DFT results

An F atom (in a molecule with no bond to the surface; bonded to C; one of 6 alike) of intact adsorbed hexafluoroacetylacetone (enol) on amorphous Si3N4 with 4.3 NH2 and 4.3 NH per nm² (coverage 0.86 per nm²) was studied in r²SCAN on r²SCAN+rVV10 geometries (remark: one small patch, and a learned potential made the glass; the surface is metastable, as it has a lower form; at best metastable, as a reacted form is lower), where its Bader charge of F (ground state) equals -0.66 e and its range of the initial-state F 1s shifts over the like atoms (highest less lowest) equals 0.14 eV.
An F atom (in F4HO2W; bonded to W; accepting 2 H bonds from O; one of 4 alike) of the adsorbed product of the step O-WF5* + H2O2 → O-WF4(OOH)* + HF (earlier: WF6 binds at O-H and loses F as HF) on SiO2(101) (α-cristobalite, single SiOH: 4.9 nm⁻²) (surface concentration Γ = 0.61 nm⁻²) was studied in r²SCAN on r²SCAN+rVV10 geometries (remark: the product may have lower forms), where its Bader charge of F (ground state) equals -0.68 e, its Bader charge of F (with the core hole, counting its charge) equals 0.02 e, its adsorbate's gain of Bader electrons with the core hole (which overstates the charge transfer) equals 0.15 and its range of the initial-state F 1s shifts over the like atoms (highest less lowest) equals 0.23 eV.
Within r²SCAN on r²SCAN+rVV10 geometries, an F atom (bonded to Si of the surface; F-surface Si 1.63 Å) of reacted F2 (split into 2 × F (on Si)) on (2×1)-reconstructed Si0.5Ge0.5(100) with each dimer atom capped by a single Cl (surface concentration Γ = 0.82 nm⁻²) (remark: one random arrangement of the alloy; other products may be lower) is found to have a Bader charge of F (ground state) of -0.89 e, a Bader charge of F (with the core hole, counting its charge) of -0.12 e and an adsorbate's gain of Bader electrons with the core hole (which overstates the charge transfer) of 0.21.